Calculated properties

HSE06 run on Cs2TeCl4Br2 in I4/mmm, #139 finished: theoretical E_gap = 3.1 eV
r2SCAN+SOC run on Ta11TiAl3C9 in Cm, middle pair finished: density of states within about 0.4 eV of the Fermi energy = 0.274 states/eV per atom
PBEsol run on Pd5AgZn4 in P4/mmm finished: second-order elastic constant C33 = 188.0 GPa, second-order elastic constant C44 = 88.25 GPa, Voigt-Reuss-Hill Poisson ratio ν_VRH = 0.345, longitudinal sound velocity vl (polycrystalline) = 4.748 km s⁻¹, isotropic aggregate VS = 2.311 km s⁻¹, θD from elastic constants = 320.2 K
r²SCAN run on ScCuSSe in C2/m, (001) surface, 11.7 Å film finished: surface formation energy = 0.3 J m-2
r²SCAN run on Ir2AuTe4 (iridium gold telluride) in Fd-3m, #227, substitutional I impurity at the Te site, 1 of 32 replaced (remark: doubtful: two programs disagree under PBEsol) finished: substitution energy = 0.5 eV
r²SCAN run on RhZn2Ga intermetallic in P63/mmc, #194, (0001) face, thickness t = 11.9 Å finished: surface formation energy = 1.1 J m-2
r²SCAN run on Ti2V2GaS8 (titanium vanadium gallium sulfide) in Imm2, #44, (110) face, thickness t = 9.7 Å finished: surface formation energy = 0.4 J m-2
r²SCAN run on γ2-Al8Mn5, substitutional Ir impurity at the Al site (next to 9 Al and 3 Mn), 1 of 16 replaced (remark: doubtful: the cells may be in different spin or electronic states, so their differences needn't come from the stated change) finished: substitution energy = -2.9 eV
MS0 run on In4NPAs2 in Pm, #6, substitutional Sb impurity at the P site, 1 of 4 replaced (remark: doubtful: it includes the strain energy of another functional's geometry) finished: substitution energy = 0.8 eV
SCAN run on TiAlO3 (titanium aluminum oxide) in Pnma, #62 finished: total magnetic moment per atom = 0.2 μB per atom
PET-OMat-S (machine-learned potential) run on Mg6ZnIn2 intermetallic in P-62m, #189, (10-10) face, thickness t = 14.0 Å finished: surface formation energy = 0.6 J m-2
HSE06 run on LuNbO4 in C2/m, (001) surface, 6.7 Å film finished: mean distance to the closest neighbouring atom = 1.922 angstrom, film thickness (nucleus to nucleus) = 6.501 angstrom, minimum interatomic distance = 1.702 angstrom